At the DFT-LDA level, MgSn3O4 (magnesium tin oxide) (space group No. 99) shows a hole conductivity effective mass (directional harmonic mean) of 1.060 m_e.
According to LAK, ordered BaZr0.5Ti0.5O3 (space group No. 25) (remark: doubtful) has a hole conductivity effective mass (directional harmonic mean) of 1.368 m_e.
According to DFT-LDA, ordered NaTa0.5Nb0.5O3 (space group No. 123) (remark: doubtful) has a hole conductivity effective mass (directional harmonic mean) of 1.804 m_e.
At the PBE+D3 level, LiH2OCl (space group Cmcm) (-0.75% biaxial strain in the (100) plane) (remark: doubtful) shows a hole conductivity effective mass (directional harmonic mean) of 1.635 m_e.
According to GFN1-xTB (tight binding), TiO2 (titanium oxide) (space group No. 227) (remark: doubtful) has a hole conductivity effective mass (directional harmonic mean) of 2.283 m_e. In the lab, TiO2 (anatase, I41/amd) shows a hole mass of 0.8 m_e.
According to LAK, ordered In0.4Al0.6Sb0.4As0.6 (space group No. 160) has a hole conductivity effective mass (directional harmonic mean) of 0.198 m_e.
At the SCAN level, ordered Cd0.25Mg0.25Zn0.5Se (space group No. 111) (+0.8% biaxial strain in the (110) plane) shows a hole conductivity effective mass (directional harmonic mean) of 0.328 m_e.
According to LAK, YAlN2 (yttrium aluminum nitride) (space group No. 156) has a hole conductivity effective mass (directional harmonic mean) of 1.764 m_e.
At the DFT-LDA level, IrHf2NbO8 (iridium hafnium niobium oxide) (space group No. 35) (+2.4% uniaxial strain along [100]) shows a hole conductivity effective mass (directional harmonic mean) of 1.418 m_e, an energy relative to the unstrained structure of 8.561 meV per atom and an axial stress under uniaxial loading (tensile positive) of 10.04 GPa.
According to DFT-LDA, ordered Ga0.75Al0.25P (space group No. 156) (+2% uniaxial strain along [0001]) has a hole conductivity effective mass (directional harmonic mean) of 0.269 m_e, an energy relative to the unstrained structure of 4.279 meV per atom and an axial stress under uniaxial loading (tensile positive) of 3.410 GPa.
According to GGA-PBE, YGaAlN3 (yttrium gallium aluminum nitride) (space group No. 8) has a hole conductivity effective mass (directional harmonic mean) of 1.246 m_e, a Hill-averaged shear modulus G_H of 66.73 GPa, a VRH-averaged elastic modulus E of 175.0 GPa, a VRH Poisson's ratio of 0.312 and a v_L (polycrystal) of 7.116 km s⁻¹.
At the WC level, Br2ClCsPb (space group No. 123) shows a hole conductivity effective mass (directional harmonic mean) of 0.150 m_e.
According to GLLB-SC, O3SiZn (space group No. 72) has a hole conductivity effective mass (directional harmonic mean) of 1.687 m_e.
According to DFT-LDA, AlAsGa2P2 (space group No. 44) has a hole conductivity effective mass (directional harmonic mean) of 0.220 m_e.
According to GGA-PBEsol, ordered Ga0.2Al0.8P (space group No. 44) has a hole conductivity effective mass (directional harmonic mean) of 0.317 m_e.
According to PW91, In4GaAlN6 (indium gallium aluminum nitride) (space group No. 156) (remark: doubtful: the gap is so narrow that the bands may be inverted) has a hole conductivity effective mass (directional harmonic mean) of 0.143 m_e.